1. α-cristobalite SiO₂(101) surface with 4.9 single silanol groups per nm², band of the O-H stretch of weakly hydrogen-bonded OH bonded to Hf (one mode per cell) at the reacting site before the step O-Hf(C5H5)(OH)2* + H2O → O-Hf(OH)3* + CpH (earlier: HfCp(NMe2)3 binds at O-H and loses NMe2 as HNMe2, then H2O replaces the grafted group's NMe2 with OH, releasing HNMe2 (twice)), simulation cell of 1.6 nm²: PBEsol (remark: such values missed their lab check in r2SCAN+rVV10) harmonic wavenumber 3515 cm-1